r2SCAN meta-GGA gives an O atom (bonded to 3 In and 1 Ga; 2.44 Å from the defect) at an O vacancy holding two H (charge 0; as two H on metals; the missing O was bonded to 3 In and 1 Ga; nearest metals Ga at 2.1 Å, In at 2.2 Å, In at 2.2 Å, In at 2.3 Å and In at 3.6 Å) in amorphous In-Ga oxide (In:Ga = 3:1) (remark: not checked against measurements; a learned potential made the glass; with the core hole its sign may differ) an initial-state O 1s core-level binding energy shift relative to the O average in the defect-free film of 0.47 eV and an initial-state chemical shift of the O 1s XPS binding energy from the same atom's defect-free value of -0.02 eV. r²SCAN+rVV10 predicts that HfO<sub>2</sub> (polar orthorhombic Pca2₁) doped with In on 6.25% of the cation sublattice and charge-balanced by vacancies on 1.56% of O sites (polar-phase (001) in-plane lattice, ε<sub>∥</sub> = 0%, this phase in its lowest-energy epitaxial orientation, single quasirandom Hf<sub>30</sub>In<sub>2</sub>O<sub>63</sub> supercell) (remark: not checked against measurements) has an energy referenced to the polar Pca21 film of 0.0 meV per formula unit.